DFT results

HSE06 + one-dimensional multiphonon theory run on monoclinic hafnium(IV) oxide, Ni interstitial, spin state with total moment 1 μB for defect charge +1 and 0 μB for defect charge 0 (remark: a lower electronic state was found; one vibration describes it poorly; other routes probably dominate; such values missed their lab check badly, and real capture can be far faster) finished: electron capture cross section by direct multiphonon emission at 300 K for the defect in charge state +1 = 2.7e-18 cm², electron capture cross section by direct multiphonon emission at 150 K for the defect in charge state +1 = 8.8e-22 cm², electron capture cross section by direct multiphonon emission at 450 K for the defect in charge state +1 = 4.7e-17 cm², direct multiphonon rate coefficient for electron capture at T = 300 K into the defect with initial charge q = +1 = 2.5e-11 cm³/s, activation energy of the electron capture cross-section near 300 K, charge state +1 = 0.22 eV
DD-r2SCAN + one-dimensional multiphonon theory with HSE06 coupling run on monoclinic zirconium(IV) oxide, As dopant on an O site, O site, CN = 3 (Zr), d_avg = 2.09 Å, M = 0 μB (q = +1), 1 μB (q = 0), metastable at q = +1 (remark: it has rearranged away from the named sites; a lower electronic state was found; one charge is never the lowest (negative U); the carrier changes its orbital on the way; from an extrapolated curve; near or past the s-wave limit, so it only shows fast capture; such values missed their lab check badly, and real capture can be far faster) finished: electron capture cross section by direct multiphonon emission at 300 K for the defect in charge state +1 = 7.5e-14 cm²
r2SCAN + one-dimensional multiphonon theory with HSE06 coupling run on zinc-blende Si0.5Ge0.5, O interstitial complexed with the H interstitial, alloy with ordered site occupancy, spin-only moment 1 μ_B at charge state 0, 0 μ_B at charge state -1 (remark: one charge is never the lowest (negative U); from an extrapolated curve; near or past the s-wave limit, so it only shows fast capture; such values missed their lab check badly, and real capture can be far faster) finished: hole capture cross section by direct multiphonon emission at 300 K for the defect in charge state -1 = 3.4e-13 cm²
HISS + one-dimensional multiphonon theory with HSE06 coupling run on sinoite (disilicon dinitride oxide), Sc dopant on a Si site, spin state with total moment 2 μB for defect charge +1 and 1 μB for defect charge 0 (remark: near or past the s-wave limit, so it only shows fast capture; such values missed their lab check badly, and real capture can be far faster) finished: hole capture cross section by direct multiphonon emission at 300 K for the defect in charge state 0 = 8.5e-15 cm²
HSE06 + one-dimensional multiphonon theory run on alpha-quartz SiO2 [P3221], Zr on Si's site next to a vacancy of Si, net spin 0 μB at charge 0 and 1 μB at charge -1 (remark: a lower electronic state was found; the carrier changes its orbital on the way; one vibration describes it poorly; near or past the s-wave limit, so it only shows fast capture; such values missed their lab check badly, and real capture can be far faster) finished: hole capture cross section by direct multiphonon emission at 300 K for the defect in charge state -1 = 6.8e-12 cm², hole capture cross section by direct multiphonon emission at 150 K for the defect in charge state -1 = 1.4e-11 cm², hole capture cross section by direct multiphonon emission at 450 K for the defect in charge state -1 = 4.4e-12 cm², C_p (300 K, direct multiphonon capture, defect charge q = -1 before capture) = 3.8e-05 cm³/s, local Arrhenius activation energy of the cross-section for capturing a hole at charge -1, near 300 K = -0.03 eV
DD-r2SCAN + one-dimensional multiphonon theory with HSE06 coupling run on germanium, C at a substitutional site complexed with As at a substitutional site, spin state with total moment 0 μB for defect charge +1 and 1 μB for defect charge 0 (remark: a lower electronic state was found; the pair isn't bound at some charges; one vibration describes it poorly; other routes probably dominate; such values missed their lab check badly, and real capture can be far faster) finished: hole capture cross section by direct multiphonon emission at 300 K for the defect in charge state 0 = 2.4e-20 cm²
r2SCAN + one-dimensional multiphonon theory with HSE06 coupling run on indium gallium zinc oxide [No. 10], N dopant on an O site complexed with a Li dopant on a Zn site, cation-ordered model, O sublattice site surrounded by 2 Ga + 2 Zn at 2.03 Å on average, spin moment 2 μB at charge +2 and 1 μB at charge +1, higher-energy local minimum at charge +2 (remark: one charge is never the lowest (negative U); one charge would lose its carrier to a band; from an extrapolated curve; such values missed their lab check badly, and real capture can be far faster) finished: hole capture cross section by direct multiphonon emission at 300 K for the defect in charge state +1 = 8.9e-24 cm²
HSE06 + one-dimensional multiphonon theory run on gallium mononitride, N monovacancy complexed with a P dopant on a N site, spin state with total moment 0 μB for defect charge +3 and 1 μB for defect charge +2 (remark: one charge is never the lowest (negative U); from an extrapolated curve; other routes probably dominate; such values missed their lab check badly, and real capture can be far faster) finished: electron capture cross section by direct multiphonon emission at 300 K for the defect in charge state +3 = 5.1e-22 cm², electron capture cross section by direct multiphonon emission at 150 K for the defect in charge state +3 = 7.9e-24 cm², electron capture cross section by direct multiphonon emission at 450 K for the defect in charge state +3 = 1.7e-20 cm², direct multiphonon rate coefficient for electron capture at T = 300 K into the defect with initial charge q = +3 = 1.3e-14 cm³/s, activation energy of the electron capture cross-section near 300 K, charge state +3 = 0.21 eV